Calculated properties

In0.3125Ga0.6875As0.3125Sb0.6875/AlAs0.125Sb0.875 on GaSb(001) | HSE06+SOC | band offset VBM(first layer) − VBM(second layer): 0.397 eV | computed band gap of the second layer: 1.51 eV
body-centered tetragonal In(110)/tetragonal ZnP2(001) | r2SCAN+rVV10 (remark: this method failed a lab check: work of separation) | W_sep: 0.742 J/m²
α-W(110)/cubic BN(110) interface | r2SCAN+rVV10 with HSE06 band edges (remark: this method failed a lab check: a barrier's change between two metals on one substrate) | barrier height Φ_Bn: 3.15 eV | barrier height Φ_Bp: 2.64 eV
Pnma LaYO3(110) on P-3m1 CaMg2N2(0001) | r2SCAN+rVV10 | W_sep: 1.09 J/m² | shortest interatomic distance across the interface: 1.94 angstrom | interfacial dipole shift: -0.436 eV
tetragonal Ir4Zn2GaAl in P4/mmm, #123 | DFT (r2SCAN) | shear modulus: 115 GPa | Young modulus: 299 GPa
CdS(10-10)–ZrC interface | DFT (r2SCAN) | interface energy: -0.545 J/m²
Bi(0001) on top of K-terminated KMgF3(001) | r2SCAN+rVV10 | separation between the metal and substrate slabs: 3.79 angstrom
L12 HfIr3(100)/cubic InAs(100) | r2SCAN+rVV10 | shortest interatomic distance across the interface: 2.42 angstrom | interfacial dipole shift: -0.493 eV
cubic SrCl2(111)/trigonal BaMg2Sb2(0001) | r2SCAN+rVV10 | W_sep: 0.605 J/m² | shortest interatomic distance across the interface: 2.48 angstrom | interfacial dipole shift: -0.0594 eV
fluorite-type NiSi2(110)/cubic GaP(110) | r2SCAN+rVV10 | shortest interatomic distance across the interface: 2.29 angstrom | interfacial dipole shift: 0.158 eV
cubic ScN(100)/cubic InAs(100) | r2SCAN+rVV10 | W_sep: 0.886 J/m² | shortest interatomic distance across the interface: 2.26 angstrom | interfacial dipole shift: -1.05 eV
Fm-3m Pt(100) on P4/nmm BiOCl(001) | r2SCAN+rVV10 | shortest interatomic distance across the interface: 2.37 angstrom | interfacial dipole shift: 1.02 eV
trigonal SiO2(01-11)/cubic In2O3(100) heterointerface | r2SCAN+rVV10 with HSE06 band edges | band offset VBM(film) − VBM(substrate): -2.44 eV | band offset CBM(film) − CBM(substrate): 2.82 eV
fcc Pt(110)/monoclinic MgV2O6(001) | r2SCAN+rVV10 (remark: this method failed a lab check: work of separation) | W_sep: 1.22 J/m²
Cmcm YGe(111) on Cmcm YSi(111) | r2SCAN+rVV10 | W_sep: 2.52 J/m² | shortest interatomic distance across the interface: 2.56 angstrom | work function difference (film minus the substrate): 0.0800 eV
InGaAs (In fraction 0.4375)/Al0.25Ga0.75As0.1875P0.5625Sb0.25 heterojunction, (001) orientation, at the in-plane lattice constant of GaAs | HSE06+SOC | band offset CBM(second layer) − CBM(first layer): 0.647 eV | band offset VBM(first layer) − VBM(second layer): 0.169 eV | computed band gap of the first layer: 0.784 eV | computed band gap of the second layer: 1.60 eV
orthorhombic PaNi2OsBe2(041) slab in Cmmm, #65, non-spin-polarized | DFT-LDA | workfunction: 4.53 eV
monolayer PtSTe stacked on monolayer PtSeS | r2SCAN+rVV10 with HSE06 band edges | band offset CBM(top layer) − CBM(bottom layer): 0.514 eV
monolayer SnSe2 stacked on monolayer MgAl2S4 | HSE06 with r2SCAN's spin-orbit shift | computed band gap of the bottom layer: 3.02 eV | computed band gap of the top layer: 1.45 eV
F-43m CdSe(110) on R-3m KErTe2(10-14) | r2SCAN+rVV10 | W_sep: 0.572 J/m² | shortest interatomic distance across the interface: 2.88 angstrom | interfacial dipole shift: 0.790 eV
tetragonal Ta3P in I-4, #82 | DFT (r2SCAN) | shear modulus: 94 GPa | Young modulus: 249 GPa
NaTa0.5Sb0.5O3/PbTiO3 heterojunction, (001) orientation, at the in-plane lattice constant of LaGaO3 | a dielectric-dependent hybrid+SOC (remark: this method failed a lab check: barrier for electrons) | band offset CBM(second layer) − CBM(first layer): -1.17 eV
cubic ZnS(111)A/trigonal Ge2Sb2Te5(0001) heterointerface, lattice match 2 | r2SCAN+rVV10 with HSE06 band edges | band offset VBM(film) − VBM(substrate): -0.946 eV | band offset CBM(film) − CBM(substrate): 2.12 eV
zircon-type CaCrO4(100)/monoclinic As2Te3(001) | r2SCAN+rVV10 | W_sep: 0.265 J/m² | shortest interatomic distance across the interface: 2.83 angstrom | interfacial dipole shift: 0.535 eV